Calculated properties

HSE predicts that K substituting for W in WAlO4 (Cmmm) (1 in 4) has a substitutional energy of 5.28 eV.

GGA-PBEsol gives the Au_Be defect in Be3 Te4 Zn1 (P-43m, no. 215) (1-in-12 replacement) (remark: doubtful) a substitutional energy of 1.19 eV.

GGA-PBEsol gives the (11-20) surface of LiCeCu2P2 (P-3m1) (4.0 Å film) a surface energy σ of 1.19 J/m².

LDA gives the (110) surface of RuNi4 (I4/m) (4.0 Å film) a work function Φ of 4.54 eV.

rev-vdW-DF2 gives SiTe (Cmc21) a ΔE_f of 0.03 eV per atom.

SG4 gives Ca1 La1 Zn1 (I4mm, no. 107) (remark: doubtful: it includes the strain energy of another functional's geometry) a ΔE_f of -0.13 eV per atom.

rVV10 predicts that an atomically thin sheet of Mn2 Ni1 O8 (P-3, no. 147) (3-layer-thick film) has an electron affinity of 7.37 eV.

HSE gives the Sn_Sb defect in Sb2 Sc3 Te1 (C2/m, no. 12) (1-in-10 replacement) a DOS near E_F (about ±0.4 eV) of 0.281 states/eV per atom.

GGA-PBEsol predicts that the neutral Va_Co defect in Co1 Fe1 Ni2 (P4/mmm, no. 123) (32-atom simulation cell) has a mean outward displacement of first-shell atoms from the defect site of -0.015 Å and a largest displacement of a host atom of 0.054 Å.

r2SCAN+D4+SOC predicts that the K1 Rb1 S1 (100) surface (Pnma, no. 62) (12.2 Å thin film) has an electron affinity of 0.58 eV.

PET-OMAD-S+D3(BJ) (machine-learned potential) gives an atomically thin sheet of Sb5 Sc1 Se6 Te3 (Cm, no. 8) (1 monolayer) an energy of cleavage of 0.72 J/m².

vdW-DF3-opt1 gives a (001) slab of Nb1 Ta10 (~7 Å slab cut parallel to {510} of the cubic parent structure, with Ti occupying the outermost Ta sites) a DOS near E_F (about ±0.2 eV) of 1.301 states/eV per atom.